formula, symmetry, system, theory, remark, result
"In-Ga-Zn oxide (amorphous, 5:1:6 metal atomic ratio)", -, "O atom (bonded to 1 In and 3 Zn; 2.53 Å from the defect) (the higher in coupling of 2 such) at interstitial H (charge -1; as H on metal; nearest metals In at 1.9 Å, Zn at 1.9 Å, Zn at 2.4 Å, In at 2.5 Å and Ga at 3.2 Å)", LAK on r2SCAN geometries, such values missed their lab check; a learned potential made the glass; usually not the lowest form at this charge, ¹⁷O quadrupole coupling constant (C_Q) 1.16 MHz
hydroxylated (-111) face of monoclinic-phase HfO2 with singly coordinated OH at 2.3 nm⁻² and bridging OH at 2.3 nm⁻², -, "band of the O-H stretch of OH bonded to two Hf (one mode per cell) at the reacting site before the step O-H* + O-HfCl3* → (O)2HfCl2* + HCl (earlier: HfCl4 binds at O-H and loses Cl as HCl), supercell cross-section 1.3 nm²", rev-vdW-DF2, -, mean bond length ⟨r⟩ of the stretching bonds 0.973 Å
vapor-phase ligand metathesis of TiCl4 with SiH2I2 giving TiCl3I and SiH2ClI, -, -, PBE0-D3(BJ)//ωB97X-D3(BJ), not checked against measurements, activation enthalpy at 298 K relative to the separated reactants on the singlet surface 88.5 kJ mol⁻¹
a single Ti adatom at an A step (with a square microfacet) of Ru(0001), -, -, transition-state theory on r2SCAN+rVV10 with PBEsol's prefactor, "this method missed its lab check on barriers; the slab's magnetism may be an artefact; the prefactor is assumed, and may be tenfold off", rate constant k(25 °C) per path for descent of the step by the exchange mechanism 1e+07 s⁻¹; rate constant k(100 °C) per path for descent of the step by the exchange mechanism 1.4e+08 s⁻¹; rate constant k(250 °C) per path for descent of the step by the exchange mechanism 2.6e+09 s⁻¹; rate constant k(400 °C) per path for descent of the step by the exchange mechanism 1.4e+10 s⁻¹
bare GaN(10-10) surface, -, "surface Ga atom (bonded to 3 N, and to O of the adsorbate; level with the adsorbate-free surface's top heavy atom; Ga-N 1.90 to 1.93 Å, Ga-adsorbate O 1.87 Å) beside reacted acetylacetone (enol) (split into C5H7O2 (on Ga) and H (on N)), surface coverage 1.01 nm⁻²", r2SCAN ΔSCF on r2SCAN+rVV10 geometries, "its lab check passed, but had no case like this; its calibration, in a metal, may not carry over; other products may be lower", Ga 2p3/2 core-electron binding energy (CEBE) from the adsorbate-free substrate's vacuum level on a scale anchored to one measured line 1122.25 eV
one Xe atom on free-standing monolayer h-BN with a ten-atom hole (two fused rings) whose 8 rim atoms each carry one H, -, "the relaxed defect's two sides differ, and one is called the upper", transition-state theory on RPBE-D3(0) on r2SCAN+rVV10 geometries, "not checked against measurements; rough, by a factor of ten or more; no tunnelling", base-10 logarithm of the membrane-crossing rate per opening in s⁻¹ from the gas phase at 1 bar and 25 °C 1.4; base-10 logarithm of the membrane-crossing rate per opening in s⁻¹ from the gas phase at 1 bar and 400 °C 4.1
cubic yttrium(III) oxide, Ia-3, "Ti substituting for Y, substitutional site 8a, coordination number 6 with O ligands, mean bond length at the site 2.28 Å", r²SCAN, -, "shortest Ti–O separation, defect charge -1 2.24 Å; displacement of Ti from the lattice site in charge state -1 0.02 Å"
"thermal ALD of CuAl2 on Al-terminated θ-CuAl2(001) from Cu(P(CH3)3)(acac), then Al(N(CH3)2)3, then H2", -, "doses: 10 Pa for 2 s then 100 Pa for 10 s then 100 Pa for 10 s, with 5 s purges, acac: acetylacetonate", a mean-field microkinetic model on r2SCAN+rVV10//rev-vdW-DF2 (worse than guessing on published processes), "this model missed its lab check; the precursor already loosens a ligand as it lands; the model has no sink for the precursor's carbon, so any that stays limits growth; saturation is unsure, as dense layers rebuild the surface; no growth of CuAl2, with solid C favoured; that may be false, as this functional puts deposition too far uphill", net Al deposition per ALD cycle at 300 °C 0.00 atoms/nm²; net Cu deposition per ALD cycle at 300 °C 0.00 atoms/nm²; net Al deposition per ALD cycle at 400 °C 0.00 atoms/nm²; net Cu deposition per ALD cycle at 400 °C 0.00 atoms/nm²
reaction Rh(cod)* + O* → Rh* + cyclo[CH(O)CH2CH2CHCHCH2CH2CH]* on Rh(111), -, "cod: 1,5-cyclooctadiene", harmonic transition-state theory on rev-vdW-DF2, "this method missed its lab check on barriers; a much lower path may exist; only an estimate, as no saddle converged", "log10 of the forward rate constant in s⁻¹ at 200 °C, per site at unit coverages -14.4; log10 of the forward rate constant in s⁻¹ at 300 °C, per site at unit coverages -9.9; log10 of the forward rate constant in s⁻¹ at 400 °C, per site at unit coverages -6.7; log10 kb (s⁻¹ per site, unit coverages) at 300 °C 4.4"
4H-SiC, P63mc, "P on Si's site next to interstitial H, on the hexagonal site of Si, net spin 1 μB at charge +1 and 0 μB at charge 0, in a metastable form at charge 0", r²SCAN, "one charge is never the lowest (negative U); such barriers missed their lab check, and real ones can be far lower", "classical electron-capture energy barrier from the crossing of the configuration-coordinate curves, initial charge +1 0.78 eV; Marcus barrier for electron capture in charge state +1 0.47 eV; ΔEb for hole capture, q = 0 (classical, from potential energy curves along the configuration coordinate) 0.16 eV; Marcus hole-capture barrier, q = 0 0.14 eV"
Nb(110) with 0.8 Br per nm² on its terrace, -, "etch step *NbBr3 + *Br → NbBr4(g) (the Nb is an adatom, and takes Br from the terrace), 1.23 nm² cell", r2SCAN+rVV10, not checked against measurements; the saddle may be that of another motion, kinetic barrier 0.49 eV; reverse reaction barrier with the products still adsorbed 0.21 eV
IGZO (InGaZnO4), P2/m, "N substituting for O, Ga and Zn ordered in rows, charge 0, spin 1/2, on the O site with 2 Ga and 2 Zn at a mean 2.03 Å, about Cs symmetry, nucleus: O with 2 Ga at 1.88 to 2.20 Å and 2 Zn at 1.97 to 1.98 Å, 2.77 Å from the atom with the most spin, mean of 2 alike", HSE06, -, integrated p spin density inside the atomic PAW sphere 0.029 electrons
HfCl4 on the (0001) face of β-Si3N4 carrying 6.0 Si–H and 6.0 NH per square nanometre, -, molecularly adsorbed at 0.67 per nm², r2SCAN+rVV10, -, shortest bond from adsorbate Hf to surface H 2.27 Å; shortest donor-H-to-acceptor distance in N-H···Cl hydrogen bonds from the surface 2.56 Å; maximum adsorption-induced Hf–Cl bond length change 0.051 Å
monoclinic ZrO2, P21/c, "interstitial F next to interstitial H, charge +1, spin 1/2, about C1 symmetry, nucleus: H with 1 O at 0.97 Å and 1 Zr at 2.42 Å, part of the defect, 4.41 Å from the atom with the most spin", HSE06, -, weakest principal component of the ¹H hyperfine interaction -0.66 MHz; ¹H hyperfine parameter A2 (principal values ordered by magnitude) -0.82 MHz; ¹H principal hyperfine coupling constant (largest in magnitude) 1.73 MHz
"wurtzite Al0.67Sc0.33N alloyed with Mg and Si at 8.33% and 8.33% of the cation sites, respectively", -, "fully relaxed, single Al24Sc16Si4Mg4N48 SQS", r2SCAN+rVV10, -, "static dielectric constant perpendicular to c at fixed strain 9.61; static dielectric constant parallel to c at constant strain, ε∥^S 13.38"
zinc-blende boron phosphide, F-43m, "Zr substituting for B, charge state +1, off-center Zr, free-carrier scattering neglected, defect concentration 1×10²⁰ cm⁻³", r2SCAN + T-matrix and Boltzmann transport, this method missed its lab check on dopants that give free carriers, average rate of phonon scattering by defects at 1.5 THz from bond-stiffness changes alone 0.14 ns⁻¹; average rate of phonon scattering by defects at 2 THz from bond-stiffness changes alone 0.45 ns⁻¹; average rate of phonon scattering by defects at 3 THz from bond-stiffness changes alone 2.5 ns⁻¹; average rate of phonon scattering by defects at 4 THz from bond-stiffness changes alone 9.3 ns⁻¹; average rate of phonon scattering by defects at 6 THz from bond-stiffness changes alone 180 ns⁻¹; average rate of phonon scattering by defects at 8 THz from bond-stiffness changes alone 160 ns⁻¹
CH3C(CH2)OH(ads) → CH3C(CH)OH(ads) + H(ads) on the Mo(110) surface, -, -, rev-vdW-DF2, not checked against measurements, reaction energy with each species adsorbed separately -0.57 eV
AbBcA BaCcB-stacked α-In2Se3 bilayer with the fourfold-coordinated sides facing outward, -, "+1% equibiaxial strain, bottom-up stacking notation, uppercase anions", rev-vdW-DF2 with spin-orbit coupling, not checked against measurements, calculated bandgap 0.37 eV
sapphire (aluminium oxide), -, "Ga substituting for Al next to an O monovacancy, charge 0, atom: O with 3 Al at 1.83 to 1.93 Å and 1 Ga at 2.17 Å, 2.2 Å from the defect", PBEsol ΔSCF on r2SCAN geometries, such values missed their lab check, O 1s core-electron binding energy shift (ΔCEBE) relative to the pristine lattice -0.49 eV
Al diffusion along the Σ17 (410)[001] symmetric tilt grain boundary in fcc Cu, -, -, RPBE, the same calculation in r2SCAN missed its lab check, "energy of substitutional Al above the most favourable Al configuration there 0.00 eV; energy of the Al_Cu–V_Cu pair relative to the most stable Al state there 0.32 eV; relative energy of the Al interstitial or interstitialcy, referenced to the most stable Al state there 0.26 eV"
dehydrated amorphous SiO2 surface exposing strained silicon atoms and bearing 1.4 free OH groups per square nanometer, -, "N atom (bonded to 2 C and Si, and to Si of the surface) of intact adsorbed trimethyl(pyrrolidino)silane, surface coverage 0.69 nm⁻²", HSE06 ΔSCF on r2SCAN+rVV10 geometries, "not checked against measurements; one small patch, and a learned potential made the glass; the surface is metastable, as it has a lower form", core-level N 1s binding-energy shift (relative to N bonded to 2 C and Si in gaseous SiMe3(NC4H8)) 2.65 eV
gas-phase dissociative ionization e⁻ + Et2S → CH3CH2S + C2H5⁺ + 2 e⁻, -, parent molecule: diethyl sulfide, PBE0-D3(BJ)//ωB97X-D3(BJ), not checked against measurements, thermochemical threshold Eth(0 K) 11.11 eV
gaseous Ti(vinyl)Cl3⁻, -, "doublet, anion of: trichloro(vinyl)titanium", ωB97X-D3(BJ), -, Ti partial atomic charge (Hirshfeld) 0.30 e; vinyl group Hirshfeld charge -0.34 e; lowest Cl Hirshfeld atomic charge -0.33 e; most positive Hirshfeld charge on a single Cl atom -0.30 e; Hirshfeld spin population on the Ti atom 0.88; Hirshfeld spin population on the ethenyl ligand 0.04
diamond cubic silicon, Fd-3m, "substitutional In atom next to a Fe interstitial, charge +1, spin 2, about Cs symmetry, nucleus: Si with 4 Si at 2.35 to 2.40 Å and 1 Fe at 2.74 Å, 2.74 Å from the atom with the most spin, mean of 2 alike", r2SCAN on HSE06 geometries, -, Voronoi spin population of the atom 0.024 electrons
AlN(0001) surface with three F atoms per four surface Al atoms, -, "surface Al atom (bonded to 3 N, and to Cl of the adsorbate; 1.7 Å below the adsorbate-free surface's top heavy atom) beside reacted AlMe2Cl (split into C2H6Al (on Al and F) and Cl (on Al)), surface coverage 1.00 nm⁻²", r2SCAN ΔSCF on r2SCAN+rVV10 geometries, "its lab check passed, but had no case like this; the slab has an unscreened polarization field; other products may be lower", ΔBE_final(Al 2p3/2) vs. substrate peak 0.14 eV
amorphous In-Ga-Zn oxide (In:Ga:Zn = 2:2:1), -, nearest metal to an H on metal at interstitial H (charge -1), HSE06 ΔSCF on r2SCAN geometries, not checked against measurements; a learned potential made the glass; some sites aren't minima in HSE06; some sites include a lasting rearrangement of the glass; most sites probably have a lower form, 1σ of the In 3d CLS (N = 15 sites with In as that atom) 0.27 eV
zinc-blende GeSi, F-43m, interstitial W, r²SCAN, the spin is unsure; a lower state may be missing, "number of unpaired electrons in the +1 charge state 1; number of unpaired electrons in the 0 charge state 0.0; local magnetic moment on the W atom in charge state +1, within its PAW sphere 0.38 Bohr magnetons"
gaseous Ru(PhEt)(dmbd), -, "name: (2,3-dimethylbutadiene)(ethylbenzene)ruthenium", B2GP-PLYP-D3(BJ)//ωB97X-D3(BJ), not checked against measurements; the ion is at best metastable, EA_adiab -0.76 eV; E(neutral) − E(anion) at the anion's equilibrium geometry 0.06 eV
atomic H on the Al-terminated γ-TiAl(110) surface, -, "indices of the four-atom cell, 1.5 H atoms/nm², most stable site", rev-vdW-DF2, -, smallest of the three hydrogen vibration frequencies in the rigid-lattice approximation 638 cm⁻¹; frequency ν of the second stiffest of the three localized H modes with the host held fixed 997 cm⁻¹; vibrational wavenumber of H in the frozen host (highest of its three modes) 1227 cm⁻¹
gaseous Si(OEt)2, -, name: diethoxosilicon, PBE0-D3(BJ)//ωB97X-D3(BJ), not checked against measurements; more diffuse functions might bind the anion more; the ion is at best metastable, EA_adiab -0.08 eV; E(neutral) − E(anion) at the anion's equilibrium geometry 0.24 eV
"Y-Ta co-doped m-HfO2 (P21/c), 6.25 cat% Y and 6.25 cat% Ta", -, "fully relaxed, single Hf28Y2Ta2O64 SQS", r2SCAN+rVV10, -, effective coordination number of oxygen 3.4; mean bond length at O sites 2.126 Å
phosphorus on W sites in the tetragonal WSi2(110) / Ti-terminated TiN(111) coincidence interface, -, "solute on the most open W site, one per 0.71 nm², 4:9 cell match, 0.2° rotation, TiN strain 1.2% and 0.4%", r²SCAN, "not checked against measurements; an idealized interface, with no sites tried inside the TiN", ΔE_seg from a substitutional site in bulk WSi2 (negative = attractive) -3.90 eV